Computed values

optB88-vdW on rev-vdW-DF2 geometries predicts that an ordered monolayer of the thiol C11H24OS (R-SH → RS* + H*, R = 11-hydroxyundecyl, H* on a surface anion) on pristine (110) surface of rutile SnO₂ (surface density 4.66 molecules per nm², 2 in each cell) (remark: this kind of calculation missed its lab check; sensitive to the slab's thickness; such changes were mostly too negative; may be far off, as the layer closes the slab's gap) has a work function shift ΔΦ on coating (vacuum-level step, excluding band bending) of -1.84 eV.

r2SCAN+rVV10 on rev-vdW-DF2 geometries predicts that an ordered monolayer of the carboxylic acid C12H24O3 (R-COOH → RCOO* + H*, R = 11-hydroxyundecyl, H* on a surface anion) on pristine (101̄0) surface of wurtzite ZnO (surface density 3.98 molecules per nm², 2 in each cell) (remark: this kind of calculation missed its lab check; such changes were mostly too negative) has a work function shift ΔΦ on coating (vacuum-level step, excluding band bending) of -1.21 eV.

optB88-vdW on rev-vdW-DF2 geometries gives an ordered monolayer of the carboxylic acid C12H24O2 (R-COOH → RCOO* + H*, R = undecyl, H* on a surface anion) on bare (101̄0) surface of AlN (surface density 2.59 molecules per nm², 2 in each cell) (remark: this kind of calculation missed its lab check; such changes were mostly too negative) a work function shift ΔΦ on coating (vacuum-level step, excluding band bending) of -1.45 eV.

rev-vdW-DF2 predicts that an ordered monolayer of the alcohol C18H38O (R-OH → RO* + H*, R = octadecyl, H* on a surface anion) on pristine (110) surface of rutile GeO₂ (surface density 2.8 molecules per nm², 1 in each cell) (remark: this kind of calculation missed its lab check; sensitive to the slab's thickness; such changes were mostly too negative) has a work function shift ΔΦ on coating (vacuum-level step, excluding band bending) of -1.46 eV.

rev-vdW-DF2 predicts that an ordered monolayer of the carboxylic acid C12H24O2 (R-COOH → RCOO* + ½ H2, R = undecyl) on adsorbate-free Rh(111) surface (surface density 4.02 molecules per nm², 1 in each cell) (remark: this kind of calculation missed its lab check; such changes were mostly too negative) has a Φ_coated − Φ_uncoated of -1.48 eV.

rev-vdW-DF2 gives an ordered monolayer of the sulfonic acid C6H6O3S (R-SO3H → RSO3* + ½ H2, R = phenyl) on adsorbate-free Ag(111) surface (surface density 3.47 molecules per nm², 1 in each cell) (remark: this kind of calculation missed its lab check; such changes were mostly too negative) a Φ_coated − Φ_uncoated of -1.12 eV.

BEEF-vdW on rev-vdW-DF2 geometries gives an ordered monolayer of the aminosilane C10H16F9NSi (O-H* + R-SiMe2(NMe2) → O-SiMe2R* + HNMe2, R = 1H,1H,2H,2H-perfluorohexyl) on α-quartz SiO₂(0001) surface with a geminal silanol density of 9.7 nm⁻² (surface density 1.95 molecules per nm², 2 in each cell) (remark: this kind of calculation missed its lab check; such changes were mostly too negative) a work function shift ΔΦ on coating (vacuum-level step, excluding band bending) of -0.04 eV.

r2SCAN+rVV10 on rev-vdW-DF2 geometries gives an ordered monolayer of the phosphonic acid C8H19O3P (R-PO(OH)2 → RPO3H* + H*, R = octyl, H* on a surface anion) on bare (100) surface of MgO (surface density 3.79 molecules per nm², 1 in each cell) (remark: this kind of calculation missed its lab check; such changes were mostly too negative) a work function shift ΔΦ on coating (vacuum-level step, excluding band bending) of 1.10 eV.

rev-vdW-DF2 gives an ordered monolayer of the carboxylic acid C5H10O2 (R-COOH → RCOO* + ½ H2, R = butyl) on bare (100) surface of ZrN (surface density 3.18 molecules per nm², 1 in each cell) (remark: this kind of calculation missed its lab check; such changes were mostly too negative) a Φ_coated − Φ_uncoated of 0.08 eV.

BEEF-vdW on rev-vdW-DF2 geometries predicts that an ordered monolayer of the amine C10H6F17N (R-NH2 → RNH2*, R = 1H,1H,2H,2H-perfluorodecyl) on adsorbate-free Pd(111) surface (surface density 2.54 molecules per nm², 1 in each cell) (remark: this kind of calculation missed its lab check; r2SCAN+rVV10's magnetism here may be an artefact; such changes were mostly too negative) has a Φ_coated − Φ_uncoated of -1.20 eV.

BEEF-vdW on rev-vdW-DF2 geometries predicts that an ordered monolayer of the phosphonic acid C12H11O3P (R-PO(OH)2 → RPO3H* + ½ H2, R = biphenyl-4-yl) on adsorbate-free Cu(100) surface (surface density 3.94 molecules per nm², 2 in each cell) (remark: this kind of calculation missed its lab check; such changes were mostly too negative) has a Φ_coated − Φ_uncoated of -1.18 eV.

rev-vdW-DF2 gives an ordered monolayer of the phosphonic acid C6H6F9O3P (R-PO(OH)2 → RPO3H* + H*, R = 1H,1H,2H,2H-perfluorohexyl, H* on a surface anion) on bare (101̄0) surface of GaN (surface density 2.03 molecules per nm², 1 in each cell) (remark: this kind of calculation missed its lab check; such changes were mostly too negative; protons moved, so the layer isn't quite the equation's product) a work function shift ΔΦ on coating (vacuum-level step, excluding band bending) of 1.08 eV.

rev-vdW-DF2 predicts that an ordered monolayer of the thiol C11H25NS (R-SH → RS* + ½ H2, R = 11-aminoundecyl) on adsorbate-free Al(111) surface (surface density 3.63 molecules per nm², 1 in each cell) (remark: this kind of calculation missed its lab check; such changes were mostly too negative; a thicker slab binds a little more weakly) has a Φ_coated − Φ_uncoated of -0.56 eV.

r2SCAN+rVV10 on rev-vdW-DF2 geometries predicts that an ordered monolayer of the alcohol C8H18O (R-OH → RO* + H*, R = octyl, H* on a surface anion) on bare (110) surface of RuO₂ (surface density 5.1 molecules per nm², 2 in each cell) (remark: this kind of calculation missed its lab check; r2SCAN+rVV10's magnetism here may be an artefact; such changes were mostly too negative; protons moved, so the layer isn't quite the equation's product; without spin, though the layer may be magnetic) has a Φ_coated − Φ_uncoated of -1.29 eV.

optB88-vdW on rev-vdW-DF2 geometries predicts that an ordered monolayer of the thiol C11H25NS (R-SH → RS* + ½ H2, R = 11-aminoundecyl) on adsorbate-free Ni(111) surface (surface density 5.5 molecules per nm², 2 in each cell) (remark: this kind of calculation missed its lab check; such changes were mostly too negative; noisy by about 0.05 eV) has a Φ_coated − Φ_uncoated of -1.61 eV.

BEEF-vdW on rev-vdW-DF2 geometries predicts that an ordered monolayer of the carboxylic acid C5H10O2 (R-COOH → RCOO* + ½ H2, R = butyl) on adsorbate-free Re(0001) surface (surface density 4.36 molecules per nm², 2 in each cell) (remark: this kind of calculation missed its lab check; such changes were mostly too negative) has a Φ_coated − Φ_uncoated of -1.42 eV.

optB88-vdW on rev-vdW-DF2 geometries predicts that an ordered monolayer of the sulfonic acid C18H38O3S (R-SO3H → RSO3* + H*, R = octadecyl, H* on a surface anion) on bare β-Ga2O3(010) (2.91 molecules per nm², 2 per cell) (remark: this kind of calculation missed its lab check; such changes were mostly too negative) has a work function shift ΔΦ on coating (vacuum-level step, excluding band bending) of -0.46 eV.

rev-vdW-DF2 predicts that an ordered monolayer of the carboxylic acid C9H18O2 (R-COOH → RCOO* + ½ H2, R = octyl) on unpassivated tetragonal W₂N(001) slab with the β-Mo₂N structure (surface density 3.64 molecules per nm², 2 in each cell) (remark: this kind of calculation missed its lab check; such changes were mostly too negative) has a Φ_coated − Φ_uncoated of -1.38 eV.

BEEF-vdW on rev-vdW-DF2 geometries predicts that an ordered monolayer of the thiol C7H8S (R-SH → RS* + ½ H2, R = benzyl) on bare Pt(111) (4.28 molecules per nm², 2 per cell) (remark: this kind of calculation missed its lab check; such changes were mostly too negative) has a Φ_coated − Φ_uncoated of -2.04 eV.

BEEF-vdW on rev-vdW-DF2 geometries predicts that an ordered monolayer of the carboxylic acid C8H8O2 (R-COOH → RCOO* + ½ H2, R = benzyl) on adsorbate-free Mo(110) surface (surface density 4.77 molecules per nm², 2 in each cell) (remark: this kind of calculation missed its lab check; such changes were mostly too negative; a carboxylate has bent over, and binds through its carbon too) has a Φ_coated − Φ_uncoated of -0.53 eV.

BEEF-vdW on rev-vdW-DF2 geometries gives an ordered monolayer of the silanetriol C6H3F5O3Si (O-H* + R-Si(OH)3 → O-Si(OH)2R* + H2O, R = pentafluorophenyl) on β-Si3N4(0001) with 6.0 OH and 6.0 NH per nm² (4 molecules per nm², 2 per cell) (remark: this kind of calculation missed its lab check; such changes were mostly too negative; the silanes aren't cross-linked) a work function shift ΔΦ on coating (vacuum-level step, excluding band bending) of -0.40 eV.

r2SCAN+rVV10 on rev-vdW-DF2 geometries gives an ordered monolayer of the thiol C11H25NS (R-SH → RS* + ½ H2, R = 11-aminoundecyl) on bare (100) surface of TiN (surface density 4.48 molecules per nm², 2 in each cell) (remark: this kind of calculation missed its lab check; such changes were mostly too negative) a Φ_coated − Φ_uncoated of 1.33 eV.

rev-vdW-DF2 gives an ordered monolayer of the phosphonic acid C2H7O3P (R-PO(OH)2 → RPO3H* + ½ H2, R = ethyl) on bare (110) surface of RuAl (surface density 3.99 molecules per nm², 1 in each cell) (remark: this kind of calculation missed its lab check; r2SCAN+rVV10's magnetism here may be an artefact; such changes were mostly too negative) a Φ_coated − Φ_uncoated of -1.18 eV.

optB88-vdW on rev-vdW-DF2 geometries predicts that an ordered monolayer of the thiol C6HF5S (R-SH → RS* + H*, R = pentafluorophenyl, H* on a surface anion) on bare monoclinic HfO₂(1̄11) substrate (surface density 3.44 molecules per nm², 3 in each cell) (remark: this kind of calculation missed its lab check; such changes were mostly too negative; protons moved, so the layer isn't quite the equation's product) has a work function shift ΔΦ on coating (vacuum-level step, excluding band bending) of 0.47 eV.

rev-vdW-DF2 gives an ordered monolayer of the alkyne C12H5F17 (Ge-H* + R-C≡CH → Ge-CH=CHR*, R = 1H,1H,2H,2H-perfluorodecyl) on H–Ge(111) (one H on each surface Ge) (surface density 2.89 molecules per nm², 2 in each cell) (remark: this kind of calculation missed its lab check; such changes were mostly too negative) a work function shift ΔΦ on coating (vacuum-level step, excluding band bending) of 0.92 eV.

optB88-vdW on rev-vdW-DF2 geometries gives an ordered monolayer of the thiol C4H10S (R-SH → RS* + H*, R = butyl, H* on a surface anion) on bare tetragonal SrTiO3(001), SrO-ended (surface density 3.3 molecules per nm², 1 in each cell) (remark: this kind of calculation missed its lab check; such changes were mostly too negative) a work function shift ΔΦ on coating (vacuum-level step, excluding band bending) of 2.24 eV.

BEEF-vdW on rev-vdW-DF2 geometries predicts that an ordered monolayer of the sulfonic acid C12H26O3S (R-SO3H → RSO3* + ½ H2, R = dodecyl) on adsorbate-free Ir(111) surface (surface density 3.93 molecules per nm², 1 in each cell) (remark: this kind of calculation missed its lab check; such changes were mostly too negative) has a Φ_coated − Φ_uncoated of -0.26 eV.

BEEF-vdW on rev-vdW-DF2 geometries gives an ordered monolayer of the carboxylic acid C5H10O2 (R-COOH → RCOO* + H*, R = butyl, H* on a surface anion) on bare hexagonal La2O3(0001) (2.99 molecules per nm², 2 per cell) (remark: this kind of calculation missed its lab check; such changes were mostly too negative; includes a rearrangement of the surface) a work function shift ΔΦ on coating (vacuum-level step, excluding band bending) of -0.82 eV.

rev-vdW-DF2 predicts that an ordered monolayer of the carboxylic acid C12H25NO2 (R-COOH → RCOO* + ½ H2, R = 11-aminoundecyl) on adsorbate-free Co(0001) surface (surface density 4.76 molecules per nm², 1 in each cell) (remark: this kind of calculation missed its lab check; such changes were mostly too negative) has a Φ_coated − Φ_uncoated of -2.48 eV.

optB88-vdW on rev-vdW-DF2 geometries gives an ordered monolayer of the amine C6H7N (R-NH2 → RNH2*, R = phenyl) on adsorbate-free Ta(110) surface (surface density 5.21 molecules per nm², 2 in each cell) (remark: this kind of calculation missed its lab check; such changes were mostly too negative; noisy by about 0.05 eV; not every molecule is bonded to the surface) a Φ_coated − Φ_uncoated of -1.41 eV.

BEEF-vdW on rev-vdW-DF2 geometries gives an ordered monolayer of the phosphonic acid C12H27O3P (R-PO(OH)2 → RPO3H* + ½ H2, R = dodecyl) on bare (100) surface of TiC (surface density 3.57 molecules per nm², 1 in each cell) (remark: this kind of calculation missed its lab check; such changes were mostly too negative) a Φ_coated − Φ_uncoated of -0.03 eV.

optB88-vdW on rev-vdW-DF2 geometries predicts that an ordered monolayer of the carboxylic acid C13H26O2 (R-COOH → RCOO* + H*, R = dodecyl, H* on a surface anion) on pristine (110) surface of rutile TiO₂ (surface density 5.23 molecules per nm², 2 in each cell) (remark: this kind of calculation missed its lab check; sensitive to the slab's thickness; such changes were mostly too negative; not every molecule is bonded to the surface; protons moved, so the layer isn't quite the equation's product) has a work function shift ΔΦ on coating (vacuum-level step, excluding band bending) of -1.98 eV.